| formula | space group | system | theory | remark | E_surf [J/m²] | lab value |
|---|---|---|---|---|---|---|
| Zn-Zr compound ZnZr2 | I4/mmm, #139 | (101) surface plane, thickness t = 12.6 Å | PET-OMat-S (machine-learned potential) | - | 1.65 | - |
| Hg2SSe(11-20) surface | P3m1, #156 | thickness t = 6.4 Å | GGA-PBE | doubtful: it includes the strain energy of another functional's geometry | 0.13 | - |
| bcc Fe | Im-3m | (001) surface, 7.1 Å film | r²SCAN | doubtful: it includes the strain energy of another functional's geometry | 2.36 | Fe (Im-3m): mean surface energy = 1.95 J/m² |
| PdTeSe(11-20) surface | P3m1, #156 | thickness t = 9.8 Å | DFT-LDA | doubtful: it includes the strain energy of another functional's geometry | 0.78 | - |
| Ga3AsSb2(010) surface | Imm2, #44 | thickness t = 6.4 Å | PBEsol+D3(BJ) | doubtful: it includes the strain energy of another functional's geometry | 0.87 | - |
| LiNbS3 | R3c | (11-20) surface, 12.6 Å film | WC | doubtful: it includes the strain energy of another functional's geometry | 0.39 | - |
| SnSSe | I41md | (110) surface, 5.3 Å film | GGA-PBEsol | - | 0.34 | - |
| AgHF2 (silver hydrogen fluoride) | R-3m, #166 | (11-20) surface plane, thickness t = 9.3 Å | GGA-PBE | doubtful: it includes the strain energy of another functional's geometry | 0.15 | - |
| BaCdPF(100) surface | P4/nmm, #129 | thickness t = 10.9 Å | r²SCAN | - | 0.74 | - |
| CrMn3Te4 | P-3m1 | (10-10) surface, 10.7 Å film | GGA-PBEsol | not the ground state; doubtful | 0.60 | - |
| 3R-copper indium oxide(11-20) surface | - | thickness t = 8.4 Å | LDA+U | doubtful: it includes the strain energy of another functional's geometry | 1.21 | - |
| cobalt tungsten phosphide (CoWP) | Pnma, #62 | (001) surface plane, thickness t = 10.0 Å | r²SCAN+rVV10 | doubtful: it includes the strain energy of another functional's geometry | 2.89 | - |
| SnPbSeTe(100) surface | P4/nmm, #129 | thickness t = 6.6 Å | r²SCAN | - | 0.38 | - |
| AlCu | P4/mmm | (110) surface, 10.0 Å film | GGA-PBEsol | - | 1.20 | - |
| wurtzite AlN | P63mc | (10-10) surface, 16.2 Å film | PBE+D3 | doubtful: it includes the strain energy of another functional's geometry | 2.71 | - |
| rock-salt AlAs | Fm-3m | (001) surface, 7.9 Å film | PET-MAD-S 1.6 (machine-learned potential) | - | 0.52 | - |
| TaPbSe2 | P-6m2 | (11-20) surface, 5.2 Å film | GGA-PBE | - | 0.77 | - |
| Ba-Al compound BaAl4 | I4/mmm, #139 | (100) surface plane, thickness t = 6.8 Å | PET-OMAD-S (machine-learned potential) | - | 0.79 | - |
| hexagonal zinc sulphide(11-20) surface | - | thickness t = 9.5 Å | DFT-LDA | doubtful: it includes the strain energy of another functional's geometry | 0.60 | - |
| MoGeSi(001) surface | Cmcm, #63 | thickness t = 11.6 Å | r²SCAN | doubtful: it includes the strain energy of another functional's geometry | 2.02 | - |
| Ag-Cu-Sn compound Ag2CuSn | Pmn2_1, #31 | (100) surface plane, thickness t = 9.2 Å | GGA-PBEsol | - | 0.81 | - |
| cadmium zinc selenide (CdZnSe2) | R3m, #160 | (11-20) surface plane, thickness t = 12.6 Å | GGA-PBE | - | 0.24 | - |
| Mg-Bi compound Mg2Bi | Amm2, #38 | (010) surface plane, thickness t = 7.1 Å | GGA-PBEsol | - | 0.52 | - |
| Ni2GeSi(001) surface | P2_1, #4 | thickness t = 9.2 Å | GGA-PBE | doubtful: it includes the strain energy of another functional's geometry | 0.61 | - |
| NbP (niobium phosphide) | I4_1md, #109 | (110) surface plane, thickness t = 8.3 Å | GGA-PBE | - | 2.16 | - |
| AlBNSb(11-20) surface | P3m1, #156 | thickness t = 5.1 Å | r²SCAN | - | 0.45 | - |
| WSiGe(010) surface | Cmmm, #65 | thickness t = 11.9 Å | PET-OMAD-S (machine-learned potential) | - | 1.91 | - |
| B3 aluminium phosphide(110) surface | - | thickness t = 5.8 Å | DFT-LDA | doubtful: it includes the strain energy of another functional's geometry | 1.18 | - |
| Hf2Zr3C2N3(010) surface | Immm, #71 | thickness t = 4.6 Å | GGA-PBEsol | - | 1.85 | - |
| AlB2P3(110) surface | Cmc2_1, #36 | thickness t = 10.3 Å | DFT-LDA | doubtful: it includes the strain energy of another functional's geometry | 1.35 | - |
| palladium copper arsenide (PdCu3As2) | P-4m2, #115 | (001) surface plane, thickness t = 11.8 Å | PW91 | doubtful: it includes the strain energy of another functional's geometry | 0.63 | - |
| Sb2InP3(11-20) surface | P-6m2, #187 | thickness t = 9.3 Å | MACE-MPA-0 (machine-learned potential) | - | 0.03 | - |